Computed values

At the ωB97X-D3(BJ) level, gaseous LaMe (name: methyllanthanum) shows a net atomic charge of lanthanum in the Hirshfeld scheme of 0.29 e and a net Hirshfeld charge on the Me ligand of -0.29 e.